- SrYCuTe₂Se (space group Cmcm, No. 63): r2SCAN+rVV10 constant-volume specific heat (Cv, 298 K) 0.253 J g⁻¹ K⁻¹
- rocksalt barium sulfide (space group Fm3̄m, No. 225): r2SCAN+rVV10 constant-volume specific heat (Cv, 298 K) 0.283 J g⁻¹ K⁻¹
- FeCH₃PO₃·H₂O (space group P2₁, No. 4): r2SCAN+rVV10 constant-volume specific heat (Cv, 298 K) 0.922 J g⁻¹ K⁻¹
- sternbergite (AgFe2S3) (space group Cmce): DFT (r2SCAN) constant-volume specific heat (Cv, 298 K) 0.428 J g⁻¹ K⁻¹
- YSc(AsO4)2 (space group I-4m2): DFT (r2SCAN) constant-volume specific heat (Cv, 298 K) 0.529 J g⁻¹ K⁻¹
- Sr3In(BO3)3 (space group R-3): DFT (r2SCAN) constant-volume specific heat (Cv, 298 K) 0.491 J g⁻¹ K⁻¹
- MgSeO₄ (magnesium selenate) (space group Cmce, No. 64): DFT (r2SCAN) constant-volume specific heat (Cv, 298 K) 0.646 J g⁻¹ K⁻¹
- ThTe₃ (thorium tritelluride) (space group P2₁/m, No. 11): r2SCAN+rVV10 constant-volume specific heat (Cv, 298 K) 0.159 J g⁻¹ K⁻¹